DFT results

Compound & Symmetry & Case & Method & Result \\
\hline
trigonal Ge₂SbAlTe₅ & P3m1 & pressurized to 0.5 GPa & r2SCAN+rVV10 & calculated band gap 0.00 eV \\
tetragonal Sr₂FeTaO₆ & P4/mmm & +1% uniaxial strain parallel to [100] & r²SCAN & net magnetic moment 0.47 μB/atom \\